Simulation summary

Q: What does PBEsol on HSE06 geometries give for Ge on Y's site next to Hf on Y's site in cubic Y2O3 (space group Ia-3) (charge -1, spin 1/2, on the Y site with 6 O at a mean 2.28 Å and the Y site with 6 O at a mean 2.28 Å, about C1 symmetry, nucleus: Y with 6 O at 2.20 to 2.35 Å, 3.42 Å from the atom with the most spin) (remark: the isotropic part lacks core polarization)?
A: The isotropic part of the ⁸⁹Y hyperfine tensor is -9.93 MHz and the ⁸⁹Y uniaxial hyperfine constant (A∥ − a_iso)/2 is -1.68 MHz.